Task: estimate the BEEF-vdW result for the (100) surface of Cu2BSe3 (space group Cmc21) (11.0 Å film).
Answer: density of electronic states g(E) within roughly 0.2 eV on either side of the Fermi level 0.630 states/eV per atom

Task: estimate the HSE06 hybrid DFT result for the (001) surface of Hf3CoGe2 (space group Pnma) (10.3 Å film).
Answer: density of electronic states g(E) within roughly 0.2 eV on either side of the Fermi level 0.487 states/eV per atom

Task: estimate the DFT (PBEsol) result for the (110) face of L21 NbCo₂Al (8.3 Å film).
Answer: density of electronic states g(E) within roughly 0.2 eV on either side of the Fermi level 0.828 states/eV per atom, near-E_F spin polarization 8.98 % and highest spin moment of any atom 0.469 Bohr magnetons

Q: What does HSE03 give for tetragonal YbAu₂Si₂ (space group I4/mmm) (remark: doubtful)?
A: The density of electronic states g(E) within roughly 0.2 eV on either side of the Fermi level is 0.235 states/eV per atom.